DFT results

CdGaSbTe (R3m), Sn$_{\mathrm{Ga}}$ center, 1 of 7 replaced / PET-MAD-S 1.6 (machine-learned potential) / substitution energy: 0.62 eV